First-principles data

MS2 run on hexagonal Si2W (remark: doubtful: the gap is so narrow that the bands may be crossed or inverted) finished: theoretical band gap = 0.08 eV [expt.: Si2W (hexagonal, P6222): band gap 0.4 eV (film, from temperature dependence of resistivity, resistivity versus temperature)]